Within rVV10, rhombohedral Sb2Te3 (space group R-3m) (under +2.4% shear between [11-20] and [0001]) is found to have a lowest optical phonon frequency at Γ (imaginary shown as negative) of 43.07 cm^-1.

Within r2SCAN meta-GGA, tetragonal Zr2Pt2GaSb (zirconium platinum gallium antimonide) (space group I-42d) (1 GPa) is found to have a lowest optical phonon frequency at Γ (imaginary shown as negative) of 99.48 cm^-1.

monoclinic InAgSTe (space group Cc) was studied in r2SCAN meta-GGA, where its lowest optical phonon frequency at Γ (imaginary shown as negative) equals 30.29 cm^-1.

Within PET-MAD-S 1.6 (machine-learned potential), Cs2MgI4 (space group I4/mmm) is found to have a lowest optical phonon frequency at Γ (imaginary shown as negative) of 35.67 cm^-1.

Within GGA-PBEsol, GeS2 (space group I-42d) is found to have a lowest optical phonon frequency at Γ (imaginary shown as negative) of 88.40 cm^-1.

Within MACE-MPA-0 (machine-learned potential), Y2InTaO7 (space group Ama2) is found to have a lowest optical phonon frequency at Γ (imaginary shown as negative) of 37.75 cm^-1.

Within EAM (force field), tetragonal TaW2Mo5 intermetallic (space group I4/mmm) is found to have a lowest optical phonon frequency at Γ (imaginary shown as negative) of 119.3 cm^-1.

Within r2SCAN meta-GGA, rhombohedral KGdTe2 (potassium gadolinium telluride) (space group R-3m) ([0001] axis strained uniaxially by +0.8%) is found to have a lowest optical phonon frequency at Γ (imaginary shown as negative) of 86.16 cm^-1.

Within GGA-PBEsol, tetragonal MnPb2 intermetallic (space group I4/mcm) (under +4.5% shear between [110] and [001]) is found to have a lowest optical phonon frequency at Γ (imaginary shown as negative) of 51.49 cm^-1.

Within HSE06+D3(BJ), triclinic NbSe2IBr (space group P-1) is found to have a lowest optical phonon frequency at Γ (imaginary shown as negative) of 61.80 cm^-1.

Within r2SCAN meta-GGA, tetragonal Pd4S (palladium sulfide) (space group P-421c) ([110] axis strained uniaxially by -1%) is found to have a lowest optical phonon frequency at Γ (imaginary shown as negative) of 52.04 cm^-1.

Hf2Co (space group P-3m1) (on the lattice of Hf2Ru) was studied in HSE06 hybrid DFT, where its lowest optical phonon frequency at Γ (imaginary shown as negative) equals -126.5 cm^-1.

Zr3CoNi2Ga3 (space group P-62m) was studied in PET-OMat-S (machine-learned potential), where its lowest optical phonon frequency at Γ (imaginary shown as negative) equals 119.4 cm^-1.

Within GGA-PBEsol, ZnV2N4 (space group Fd-3m) (on the lattice of ZnTa2N4) is found to have a lowest optical phonon frequency at Γ (imaginary shown as negative) of -452.7 cm^-1.

Within GGA-PBEsol, Na3In3SeS5 (space group P31m) (at 2 GPa) is found to have a lowest optical phonon frequency at Γ (imaginary shown as negative) of 83.77 cm^-1.

monoclinic ordered Hf0.5Zr0.5V5 (space group C2/m) ((001)-plane biaxial strain: +1.6%, cell clamped out of plane) was studied in MACE-MPA-0 (machine-learned potential), where its lowest optical phonon frequency at Γ (imaginary shown as negative) equals 75.17 cm^-1.